At the MS-PBEl level, GdSnN (P4/nmm) shows a density of states within about 0.2 eV of the Fermi level of 0.445 states/eV per atom, a spin polarisation near the Fermi level of 18.86 % and a largest spin moment on one atom of 6.775 μB.
At the AM05 level, W2HfC3 (#164) shows a density of states within about 0.2 eV of the Fermi level of 0.440 states/eV per atom.
According to DFT-LDA, AgAuMgSr (#160) has a density of states within about 0.2 eV of the Fermi level of 0.458 states/eV per atom and a mean Fermi velocity of 7.053 10⁵ m/s.
At the DFT (PBEsol) level, Ga2Ta3Zr (#42) shows a density of states within about 0.2 eV of the Fermi level of 0.492 states/eV per atom, a shear modulus (Hill average) of 113.3 GPa, a Young's modulus (Hill average) of 280.8 GPa, a Drude plasma energy (mean over directions) of 3.484 eV, a resistivity times mean free path, ρλ (mean over directions) of 16.82 10⁻¹⁶ Ω m² and a Poisson's ratio (Hill average) of 0.239.
According to DFT-LDA, Ag3CuAl2 (Pm) has a density of states within about 0.2 eV of the Fermi level of 0.246 states/eV per atom.
According to r²SCAN-L, NbZrSiC (#186) has a density of states within about 0.2 eV of the Fermi level of 0.573 states/eV per atom.
According to DFT (PBEsol), RuBaAs (#129) ((001) plane strained biaxially by +2%, remaining dimensions unchanged) has a density of states within about 0.2 eV of the Fermi level of 0.713 states/eV per atom, an energy relative to the unstrained cell of 9.216 meV/atom and a mean in-plane stress, positive in tension of 2.602 GPa.
At the DFT-LDA level, Ga3CuSc2 (#156) shows a density of states within about 0.2 eV of the Fermi level of 0.238 states/eV per atom.
At the WC level, LaIn2NC2 (P-3m1) shows a density of states within about 0.2 eV of the Fermi level of 0.813 states/eV per atom, a shear modulus (Hill average) of 46.55 GPa, a Young's modulus (Hill average) of 124.0 GPa, an elastic constant C11 of 200.8 GPa, an elastic constant C12 of 85.42 GPa and an elastic constant C13 of 88.56 GPa.
At the DFT (PBEsol) level, AlZr4Ge (#97) shows a density of states within about 0.2 eV of the Fermi level of 0.751 states/eV per atom, a shear modulus (Hill average) of 70.34 GPa, a Young's modulus (Hill average) of 175.8 GPa, an elastic constant C11 of 176.3 GPa, an elastic constant C12 of 82.56 GPa and an elastic constant C13 of 81.76 GPa.
According to DFT (PBEsol), Au3Zn (Cmmm) (on the lattice of Au3Ag) has a density of states within about 0.2 eV of the Fermi level of 0.280 states/eV per atom, a Drude plasma energy (mean over directions) of 7.439 eV and a resistivity times mean free path, ρλ (mean over directions) of 9.849 10⁻¹⁶ Ω m².
According to r²SCAN-L, AuNbZr2 (#123) has a density of states within about 0.2 eV of the Fermi level of 1.017 states/eV per atom and a mean Fermi velocity of 3.672 10⁵ m/s.
According to DFT (PBEsol), YLa2Mg (#99) (-1.6% (001) biaxial strain) has a density of states within about 0.2 eV of the Fermi level of 1.260 states/eV per atom, a mean Fermi velocity of 2.816 10⁵ m/s, an energy relative to the unstrained cell of 1.196 meV/atom and a mean in-plane stress, positive in tension of -0.453 GPa.
At the GFN1-xTB (tight binding) level, Ge2SiC (#115) (+1.5% uniaxial deformation along [110]) shows a density of states within about 0.2 eV of the Fermi level of 0.092 states/eV per atom, an energy relative to the unstrained cell of 1.175 meV/atom and a uniaxial stress, positive in tension of 1.435 GPa.
According to HSE06 hybrid DFT, Ta2ZrHfSi2 (#8) has a density of states within about 0.2 eV of the Fermi level of 0.439 states/eV per atom.
According to DFT (PBEsol), Pt4Hf (#87) has a density of states within about 0.2 eV of the Fermi level of 0.982 states/eV per atom, a shear modulus (Hill average) of 81.50 GPa, a Young's modulus (Hill average) of 220.7 GPa, an elastic constant C11 of 360.4 GPa, an elastic constant C12 of 184.5 GPa and an elastic constant C13 of 211.2 GPa.
At the HSE06 hybrid DFT level, AlGaCa2 (#63) shows a density of states within about 0.2 eV of the Fermi level of 0.431 states/eV per atom.
According to HSE06 hybrid DFT, Al4CdN4Te (#160) has a density of states within about 0.2 eV of the Fermi level of 0.112 states/eV per atom.
According to HSE06 hybrid DFT, OsPdAs (F-43m) has a density of states within about 0.2 eV of the Fermi level of 0.323 states/eV per atom and a mean Fermi velocity of 9.358 10⁵ m/s.
At the BLYP level, Ag7P (#225) (remark: doubtful) shows a density of states within about 0.2 eV of the Fermi level of 0.336 states/eV per atom.
According to SCAN, ThSi2-type barium digermanide has a density of states within about 0.2 eV of the Fermi level of 0.369 states/eV per atom.
At the MS-PBEl level, Cu4ZrMg3 (#229) shows a density of states within about 0.2 eV of the Fermi level of 0.800 states/eV per atom.
According to r²SCAN+SOC, NaPd2 (Fd-3m) has a density of states within about 0.2 eV of the Fermi level of 0.493 states/eV per atom.
At the r2SCAN meta-GGA level, NbZrGe2Sb2 (#99) shows a density of states within about 0.2 eV of the Fermi level of 0.269 states/eV per atom, a Drude plasma energy (mean over directions) of 3.150 eV, a Drude plasma energy (in the basal plane) of 3.676 eV, a Drude plasma energy (along c) of 1.655 eV, a resistivity times mean free path, ρλ (mean over directions) of 26.50 10⁻¹⁶ Ω m² and a resistivity times mean free path, ρλ (in the basal plane) of 19.75 10⁻¹⁶ Ω m².